DFT results

Crystal, Space group, Case, Theory, Remark, Result
W3GeSi5, Cm, "neutral C interstitial, 27-atom cell", DFT (LDA), -, density of states N(E) averaged over approximately EF ± 0.4 eV 0.242 states/eV per atom
TaWMo2P4, Cm, -, revTPSS, -, density of states N(E) averaged over approximately EF ± 0.4 eV 0.457 states/eV per atom
zirconium molybdenum carbide (Zr4MoC5), R-3m, "Se dopant on a C site (SeC) (site 3 of 3), dopant: Se, 20%", DFT-PBE, -, density of states N(E) averaged over approximately EF ± 0.4 eV 0.459 states/eV per atom
Ta, Im-3m, -, revPBE, -, density of states N(E) averaged over approximately EF ± 0.4 eV 1.300 states/eV per atom
La-Sn-Pb compound LaSnPb2, P4/mmm, -, DFT-PBE, -, density of states N(E) averaged over approximately EF ± 0.4 eV 0.622 states/eV per atom; maximum zone-centre vibrational frequency of the computational cell 119.3 cm^-1; ħω_p (directional average) 6.272 eV; Drude ħω_p (ab-plane component) 6.242 eV; intraband plasma energy for polarisation parallel to the c axis 6.331 eV; ρ × λ (directional average) 10.85 10⁻¹⁶ Ω m²
Co3GeSi2Ti3, P31m, "neutral Ti on the Si site (TiSi), 27 atoms/cell", DFT-PBE, -, density of states N(E) averaged over approximately EF ± 0.4 eV 0.719 states/eV per atom
LaSbTe, P4/nmm, "neutral Te monovacancy (VTe), 24 atoms/cell", revTPSS, doubtful, density of states N(E) averaged over approximately EF ± 0.4 eV 0.284 states/eV per atom
niobium tantalum titanium silicide (NbTaTi2Si4), Pmmm, -, revTPSS, -, density of states N(E) averaged over approximately EF ± 0.4 eV 0.499 states/eV per atom
vanadium tungsten chromium nitride (VWCrN3), P3m1, "C dopant on a N site (C_N) (next to 3 Cr and 3 W), dopant: C, 8.33%", DFT-r2SCAN, -, density of states N(E) averaged over approximately EF ± 0.4 eV 0.584 states/eV per atom
vanadium niobium boride (V2NbB3), P-3m1, -, DFT-PBE, -, density of states N(E) averaged over approximately EF ± 0.4 eV 0.277 states/eV per atom
AlGaPSb, R3m, "C dopant on a P site (CP), 1 in every 7 substituted", DFT-r2SCAN, -, density of states N(E) averaged over approximately EF ± 0.4 eV 0.112 states/eV per atom
Pt-Sn compound Pt2Sn3, P63/mmc, "neutral Sn monovacancy (VSn) (6-fold site), 30 atoms/cell", DFT-PBEsol, -, density of states N(E) averaged over approximately EF ± 0.4 eV 0.377 states/eV per atom
parkerite-type Bi2Rh3S2, -, "Sn dopant on a Bi site (SnBi) (site 1 of 2), dopant: Sn, 25%", DFT-PBEsol, -, density of states N(E) averaged over approximately EF ± 0.4 eV 0.510 states/eV per atom
CSi5, P-6m2, -, DFT-PBEsol, -, density of states N(E) averaged over approximately EF ± 0.4 eV 0.163 states/eV per atom
CHf5N4, Immm, "neutral Hf monovacancy (VHf) (site 2 of 3), 30 atoms/cell", LAK, -, density of states N(E) averaged over approximately EF ± 0.4 eV 0.215 states/eV per atom
niobium tungsten sulfide (NbWS4), P-6m2, "neutral W on the Nb site (WNb), 24 atoms/cell", DFT-r2SCAN, doubtful, density of states N(E) averaged over approximately EF ± 0.4 eV 0.262 states/eV per atom
WC-type molybdenum phosphide, -, "Se dopant on a P site (SeP), doped with 5.56% selenium and biaxially strained by -0.8% in the (0001) plane", DFT-PBE, -, density of states N(E) averaged over approximately EF ± 0.4 eV 0.384 states/eV per atom
Z-phase CrNNb, -, "Mn dopant on a Cr site (MnCr), 1 in every 8 substituted", DFT-PBE, doubtful, density of states N(E) averaged over approximately EF ± 0.4 eV 0.448 states/eV per atom
GeSiTi2, C2/m, "neutral Si on the Ge site (SiGe), +2.4% biaxial strain in the (001) plane of the ordered structure, 36-atom supercell", WC, -, density of states N(E) averaged over approximately EF ± 0.4 eV 0.613 states/eV per atom
YNi5, P6/mmm, "Ca substituting for Y, 1 in 6", DFT-r2SCAN, -, density of states N(E) averaged over approximately EF ± 0.4 eV 0.900 states/eV per atom; spin polarization near the Fermi level -55.64 %; total magnetization of the cell 12.27 μ_B; largest local magnetic moment (spin contribution) 0.542 μ_B
Ba-Pt-Zn-Ga compound BaPtZnGa, R3m, -, DFT-PBE, doubtful, density of states N(E) averaged over approximately EF ± 0.4 eV 0.496 states/eV per atom
tantalum tungsten sulfide (TaWS4), P-6m2, "neutral W monovacancy (VW), 24 atoms/cell", PBE+D3(BJ), -, density of states N(E) averaged over approximately EF ± 0.4 eV 0.636 states/eV per atom
tungsten molybdenum silicide (WMoSi4), Cmmm, -, DFT-PBEsol, -, density of states N(E) averaged over approximately EF ± 0.4 eV 0.115 states/eV per atom
GaInNSb, P3m1, -, DFT (LDA), -, density of states N(E) averaged over approximately EF ± 0.4 eV 0.204 states/eV per atom